Ba2CuZnGe2 in No. 187; PBEsol; intrinsic resistivity at 300 K 43.4 uOhm cm
Ni2AuIn in No. 123; r2SCAN; direction-averaged Drude plasma frequency 3.589 eV; Drude ħω_p (ab-plane component) 3.199 eV; free-carrier plasma energy in the c direction 4.264 eV; direction-averaged ρλ 21.81 10⁻¹⁶ Ω m²; ρ0λ within the basal plane 25.68 10⁻¹⁶ Ω m²; ρ × λ parallel to the c axis 16.77 10⁻¹⁶ Ω m²
Ba3SnS4 in No. 25, at 2 gigapascals; r2SCAN (remark: doubtful); ε∞ (isotropic average) 6.369; mean long-wavelength refractive index 2.524
VIrNi in No. 194; PBEsol+SOC; calculated band-gap energy 0.00 eV
HfZrCSe in R3m; GAM; mean density of states in a window of roughly ±0.2 eV centred on EF 0.126 states/eV per atom
InGa3NAs3 in No. 6, +3% biaxial strain in (010), no Poisson relaxation; TM; mean density of states in a window of roughly ±0.2 eV centred on EF 0.063 states/eV per atom
Mg3STe2 in No. 164, +2% isotropic strain within the (10-10) plane; PET-OMAD-S+D3(BJ) (machine-learned potential); wavenumber of the lowest-lying optical phonon at the Brillouin zone centre (negative if imaginary) 74.67 1/cm
Sr2PtNi3 in R-3m; PBEsol; mean density of states in a window of roughly ±0.2 eV centred on EF 0.847 states/eV per atom; arithmetic mean of the Voigt and Reuss shear moduli 41.64 GPa; modulus of elasticity (Hill average) 109.8 GPa; C11 153.6 GPa; C12 70.80 GPa; C13 73.06 GPa